Computed values

When the recoil ejection of TiCl from the surface of initially clean TiN(100) with 2.8 Cl atoms added per nm² (kick along the outward normal to the group TiCl as a whole, which has 5 Ti-N bonds to the surface and whose Ti lies 2.31 Å below the highest atom, 0.71 nm² cell at 0 K, one trajectory after a recoil of 8.573 eV) is calculated with r2SCAN molecular dynamics, the restoring force on the TiCl group at t = 162.96 fs is 0.45 eV/Å.